{"formula": "NiPdAu2Sn8", "sg": "I4/mmm", "xc": "r2SCAN", "mean density of states in a window of roughly ±0.4 eV centred on EF [states/eV per atom]": 0.411, "frequency of the highest optical mode at Γ in the computed cell [1/cm]": 155.3, "mixing energy relative to PdAuSn4 and NiAuSn4 in the P4/mmm structure [meV/atom]": -1.628}
{"formula": "ilmenite CdO3Sn", "case": "biaxial ε∥ = -1.2%, (10-10) plane", "xc": "PET-MAD-S 1.6 (machine-learned potential)", "energy relative to the unstrained structure [meV/atom]": 2.524, "average in-plane normal stress (+ tensile, − compressive) [GPa]": -2.614}
{"formula": "orthorhombic La2MgSc", "sg": "Pmm2, orthorhombic", "xc": "r2SCAN", "theoretical density [g/cm3]": 4.816, "average nearest-neighbor distance ⟨dNN⟩ [angstrom]": 3.340, "unit-cell parameter a [angstrom]": 3.460, "unit-cell parameter b [angstrom]": 4.981, "unit cell dimension c [angstrom]": 6.942, "average of the 12 shortest interatomic distances from the Sc site [angstrom]": 3.463}
{"formula": "trigonal Ag2MgNi3", "sg": "P-3m1, trigonal", "case": "at the lattice parameters of MgPd3Ag2", "xc": "SCAN", "computed bandgap [eV]": 0.0}
{"formula": "antiperovskite Sr3NSb", "sg": "Pm-3m", "case": "-1% biaxial strain in the (001) plane", "xc": "SevenNet-l3i5 (machine-learned potential)", "energy relative to the unstrained structure [meV/atom]": 1.756, "average in-plane normal stress (+ tensile, − compressive) [GPa]": -1.006}
{"formula": "rhombohedral F6SrTi", "sg": "R-3m, rhombohedral", "case": "biaxial ε∥ = -0.75%, (0001) plane", "xc": "r2SCAN", "static dielectric constant κ": 14}
{"formula": "monoclinic N3Nb4Ti2", "sg": "Cm, monoclinic", "xc": "HSE06", "remark": "doubtful: it includes the strain energy of another functional's geometry", "heat of formation [eV atom⁻¹]": -1.2}
{"formula": "ZrNiSi", "sg": "P63mc", "xc": "r2SCAN", "ρλ product along [001] [10⁻¹⁶ Ω m²]": 57.22}
{"formula": "Hf2Nb2CN2", "sg": "Imm2", "xc": "BEEF-vdW", "heat of formation [eV atom⁻¹]": -1.0}
{"formula": "cubic PRuTa", "sg": "F-43m, cubic", "xc": "PBEsol", "effective mass of electrons [m_e]": 0.29}
{"formula": "cubic C4Ti3V", "sg": "Pm-3m, cubic", "xc": "PBEsol", "aggregate shear-wave velocity VS [km/s]": 6.180, "elastic Debye temperature θD [K]": 957.5}
{"formula": "tetragonal BaCa2LiSr", "sg": "P4/mmm, tetragonal", "xc": "PET-OMat-S (machine-learned potential)", "incompressibility [GPa]": 13}
{"formula": "triclinic BiO4Ta", "sg": "P-1, triclinic", "xc": "PBEsol", "static dielectric constant κ": 56, "observed": "BiO4Ta (phase not stated): static permittivity = 43.5 (ceramic, at microwave frequency)"}
{"formula": "orthorhombic Al5N2PSb2", "sg": "Imm2, orthorhombic", "xc": "TPSS", "mean density of states in a window of roughly ±0.2 eV centred on EF [states/eV per atom]": 0.293}
{"formula": "orthorhombic Ga2HfPt", "sg": "Cmcm, orthorhombic", "xc": "r2SCAN", "mean density of states in a window of roughly ±0.4 eV centred on EF [states/eV per atom]": 0.338, "frequency of the highest optical mode at Γ in the computed cell [1/cm]": 249.3}
{"formula": "rhombohedral As2Ga4InP3", "sg": "R3m, rhombohedral", "case": "under an applied pressure of 1.5 GPa", "xc": "PBEsol", "minimum optical phonon frequency ω_min at the Γ point (imaginary modes negative) [1/cm]": 41.51}